HSE06-D3(BJ)//r²SCAN+rVV10 run on amorphous SiO2 with 4.1 OH per nm², reaction O-[C5H13O2Si]* + HfI4 → O-HfI3* + [C5H13O2Si]I at a full inhibitor layer of trimethoxy(propyl)silane (bound by Si(nPr)(OMe)3 + H* → SiC5H13O2* + CH4O; 2.8 per nm²), 1.45 nm² cell (remark: not checked against measurements; a higher saddle may lie on the way; an unconfirmed saddle; one patch of a glass that a learned potential made; the slab has a lower form) finished: transition-state energy (relative to the separated reactants) = 2.17 eV, activation barrier (from the adsorbed state) = 2.85 eV
r²SCAN+rVV10 run on pristine Ru(0001), reaction Ru(EtCp)2 → C14H17Ru* + H* (by C-H scission; Ru(EtCp)2 = bis(ethylcyclopentadienyl)ruthenium) at a full inhibitor layer of N,N-dimethylaniline (bound by PhNMe2 → C8H10N* + ½ H2; 1.9 per nm²), simulation cell cross-section 1.57 nm² (remark: not checked against measurements) finished: transition-state energy (relative to the separated reactants) = 0.76 eV, activation barrier (from the adsorbed state) = 1.65 eV, shift of the transition-state energy by the inhibitor (inhibited less uninhibited surface, each at its best site) = 3.05 eV, reaction energy (from the separated reactants to the adsorbed products) = 0.44 eV
HSE06-D3(BJ)//r²SCAN+rVV10 run on a-Si3N4 with 4.3 NH2/nm² and 4.3 NH/nm², reaction Mo(CO)6 → Mo(CO)5* + CO at a full inhibitor layer of trichloro(propyl)silane (bound by Si(nPr)Cl3 + H* → SiC3H7Cl2* + HCl; 2.6 per nm²), less one molecule per cell,, simulation cell cross-section 1.16 nm² (remark: not checked against measurements; its edge-sharing tetrahedra may be unusually reactive; one patch of a glass that a learned potential made; the slab has a lower form) finished: transition-state energy (relative to the separated reactants) = 1.33 eV, activation barrier (from the adsorbed state) = 1.91 eV, shift of the transition-state energy by the inhibitor (inhibited less uninhibited surface, each at its best site) = 0.85 eV, reaction energy (from the separated reactants to the adsorbed products) = 0.67 eV, reaction energy (from the separated reactants to the separated products) = 0.81 eV